First-principles data

When AgO<sub>7</sub>S<sub>2</sub>Ta in Cmcm is calculated with HSE06+D3(BJ), the onset of strong absorption (10 per μm) is 5.143 eV, the reflectance at 589 nm is 10.66 %, the refractive index at 589 nm is 1.970, the extinction coefficient at 589 nm is 0.000, the refractive index at 193 nm is 2.721 and the extinction coefficient at 193 nm is 0.896. We ran DFT-HSE06 on CdPtSr<sub>2</sub> in R3m and found that its theoretical band gap is 0.00 eV. We ran DFT-PBEsol on Cu<sub>2</sub>N<sub>2</sub>Ti in P-3m1 and found that its lowest optical phonon at the zone centre (negative if imaginary) is 81.12 cm⁻¹. We ran HSE12s+SOC on N<sub>2</sub>OScTa in P4mm (at 10 GPa) and found that its theoretical band gap is 2.09 eV.